Calculated properties

compound & symmetry & method & remark & volume [A^3/atom] \\
\hline
Ru2CoNi2 & C2/m & r²SCAN & doubtful & 12.1 \\